First-principles data

RPBE//rev-vdW-DF2 gives the reaction Mo(CH2CHCH2)Cp(CO)2* → Mo(CH2CHCH2)Cp(CO)* + CO* on Mo(110) precovered with 11.4 H per nm² (1.75 nm² cell) (remark: no saddle, as the path falls straight to the products) an energy of the highest point on the proposed path relative to the gas-phase reactant of -0.25 eV. r²SCAN+rVV10//rev-vdW-DF2 predicts that O loss from adsorbed O3 to give O2* and O* on Ru(0001) after preadsorption of 1.3 C5H5 per nm² (1.59 nm² of surface per periodic cell) (remark: the same calculation in rev-vdW-DF2 missed its lab check on clean surfaces' barriers; no saddle, as the path falls straight to the products; a reactant or product has no intact minimum; further bonds break past the saddle) has an energy of the highest point on the proposed path relative to the gas-phase reactant of -3.91 eV. RPBE//rev-vdW-DF2 gives POF3* dissociation to PF2O* + F* at the (111) surface of rhodium (remark: no saddle, as the path falls straight to the products) an energy of the highest point on the proposed path relative to the gas-phase reactant of 0.62 eV.